NiPS (P21/c) / GGA-PBEsol / lowest Γ-point phonon frequency excluding acoustic modes (imaginary reported as negative) 115.6 1/cm
hexagonal Hf4GaAsN2 (P-6m2, #187) / GGA-PBEsol / lowest Γ-point phonon frequency excluding acoustic modes (imaginary reported as negative) 69.68 1/cm
monoclinic La4Br5Cl (C2/m, #12) / GGA-PBEsol / lowest Γ-point phonon frequency excluding acoustic modes (imaginary reported as negative) 44.10 1/cm
monoclinic rubidium vanadium selenide Rb2VSe5 (C2, #5) / MACE-MPA-0 (machine-learned potential) (remark: not the ground state) / lowest Γ-point phonon frequency excluding acoustic modes (imaginary reported as negative) 22.70 1/cm
ZnSnAsSb (Cc) / PET-OMAD-S (machine-learned potential) / lowest Γ-point phonon frequency excluding acoustic modes (imaginary reported as negative) 47.79 1/cm
Mg3Y3Zn2Al (P-62m) / PET-OMat-S (machine-learned potential) (remark: doubtful: it relaxed to a cell whose proportions differ from the given one's by over 8%) / lowest Γ-point phonon frequency excluding acoustic modes (imaginary reported as negative) 101.3 1/cm
tetragonal Zr-Fe-Rh compound Zr3Fe2Rh (P4/mmm, #123) / SevenNet-l3i5 (machine-learned potential) / lowest Γ-point phonon frequency excluding acoustic modes (imaginary reported as negative) 50.19 1/cm
trigonal potassium cadmium bismuth chloride KCdBiCl6 (P312, #149) / GGA-PBEsol / lowest Γ-point phonon frequency excluding acoustic modes (imaginary reported as negative) 33.98 1/cm
Rb2TaF2Br4 (C2/m) / PET-MAD-S 1.6 (machine-learned potential) / lowest Γ-point phonon frequency excluding acoustic modes (imaginary reported as negative) 32.50 1/cm
monoclinic MnSbTe (P21/c, #14) / PET-OMat-S (machine-learned potential) / lowest Γ-point phonon frequency excluding acoustic modes (imaginary reported as negative) 38.00 1/cm
hexagonal LuTeH (P-6m2, #187) / SevenNet-l3i5 (machine-learned potential) / lowest Γ-point phonon frequency excluding acoustic modes (imaginary reported as negative) 120.8 1/cm
Pt3B2 (R-3c) / GGA-PBEsol / lowest Γ-point phonon frequency excluding acoustic modes (imaginary reported as negative) 83.46 1/cm
monoclinic strontium palladium germanide Sr2PdGe2 (C2/m, #12) / GGA-PBEsol / lowest Γ-point phonon frequency excluding acoustic modes (imaginary reported as negative) 49.01 1/cm
rhombohedral Au-Sn-Bi compound AuSn2Bi (R-3m, #166) / PET-OMat-S (machine-learned potential) / lowest Γ-point phonon frequency excluding acoustic modes (imaginary reported as negative) 55.18 1/cm
tetragonal In3Ga2Te3Se2 (I4/mmm, #139) / GGA-PBEsol / lowest Γ-point phonon frequency excluding acoustic modes (imaginary reported as negative) 25.71 1/cm
tetragonal Tl2HgSiTe4 (I-42m, #121) / GGA-PBEsol / lowest Γ-point phonon frequency excluding acoustic modes (imaginary reported as negative) 19.88 1/cm
monoclinic HfSn2S2Se4 (C2/m, #12) / rVV10 / lowest Γ-point phonon frequency excluding acoustic modes (imaginary reported as negative) 30.99 1/cm
tetragonal Ti-Nb-Rh compound Ti2NbRh3 (P4/mmm, #123) / PET-MAD-S 1.6 (machine-learned potential) / lowest Γ-point phonon frequency excluding acoustic modes (imaginary reported as negative) 74.42 1/cm
Rh2Co (P-3m1) / PET-OMat-S (machine-learned potential) / lowest Γ-point phonon frequency excluding acoustic modes (imaginary reported as negative) 70.35 1/cm
Li2TeF6 (P-31m) / r²SCAN / lowest Γ-point phonon frequency excluding acoustic modes (imaginary reported as negative) -65.08 1/cm
tetragonal Y2SbTe (P4/mmm, #123) / GGA-PBEsol / lowest Γ-point phonon frequency excluding acoustic modes (imaginary reported as negative) 54.28 1/cm
Ta2Ni3Al (P63/mmc) / MACE-MPA-0 (machine-learned potential) / lowest Γ-point phonon frequency excluding acoustic modes (imaginary reported as negative) 50.71 1/cm
tetragonal Zr-Ti-Ag compound ZrTiAg (I4mm, #107) / GGA-PBEsol / lowest Γ-point phonon frequency excluding acoustic modes (imaginary reported as negative) 125.1 1/cm
monoclinic strontium gallium tantalum oxide SrGaTaO5 (C2/c, #15) / GGA-PBEsol / lowest Γ-point phonon frequency excluding acoustic modes (imaginary reported as negative) 63.93 1/cm
rhombohedral Co-Pd compound Co5Pd3 (R3m, #160) / MEAM (force field) / lowest Γ-point phonon frequency excluding acoustic modes (imaginary reported as negative) 49.02 1/cm
cubic Ta-Mn-Ru-Ga compound TaMnRuGa (F-43m, #216) / GGA-PBEsol / lowest Γ-point phonon frequency excluding acoustic modes (imaginary reported as negative) 169.5 1/cm
orthorhombic Co2Ni2GeSi3 (Fmm2, #42) / GGA-PBEsol / lowest Γ-point phonon frequency excluding acoustic modes (imaginary reported as negative) 75.65 1/cm
tetragonal magnesium vanadium germanide MgVGe (P4/nmm, #129) / MACE-MPA-0 (machine-learned potential) / lowest Γ-point phonon frequency excluding acoustic modes (imaginary reported as negative) 80.03 1/cm
cubic nickel silver sulfide Ni4AgS8 (F-43m, #216) / PET-OMat-S (machine-learned potential) / lowest Γ-point phonon frequency excluding acoustic modes (imaginary reported as negative) 89.66 1/cm
tetragonal Nb-Pd-Au compound Nb5Pd4Au (P4/mmm, #123) / PET-OMAD-S (machine-learned potential) / lowest Γ-point phonon frequency excluding acoustic modes (imaginary reported as negative) 48.67 1/cm
orthorhombic scandium indium nitride ScInN2 (Pmma, #51) / GGA-PBEsol / lowest Γ-point phonon frequency excluding acoustic modes (imaginary reported as negative) 105.0 1/cm
tetragonal Ti2NbC2N (I4mm, #107) / PET-OMat-S (machine-learned potential) / lowest Γ-point phonon frequency excluding acoustic modes (imaginary reported as negative) 192.5 1/cm